First-principles data

[r²SCAN] FePd2Co2Pt4 in Cm: mean distance between the palladium site and the 12 closest atoms = 2.721 Å